First-principles data

With PBEsol, we obtain for the band of the Si-Cl stretch of Cl bonded to Si (mixed with the motion of the slab's own bonds; one mode per cell) at the reacting site before the step Cl* + H* → HCl(g) (with one atom from each of two neighbouring top atoms that aren't dimerised (SiH-Cl and GeH-H); each site atom also has an outer H) on Si(001)-(2×1) slab with the remaining surface sites passivated by hydrogen (2.4 nm² surface cell) a harmonic frequency of 521 1/cm.

Calculations on the band of the bend of OH bonded to Si (one mode per cell) at the reacting site after the step O-H* + GaMe3 → O-GaMe2* + CH4 on Q³ α-cristobalite SiO2(101) surface (4.9 SiOH nm⁻²) (1.6 nm² surface cell) with rev-vdW-DF2 (remark: such values missed their lab check in r2SCAN+rVV10; the product may have lower forms) yield a harmonic frequency of 1020 1/cm.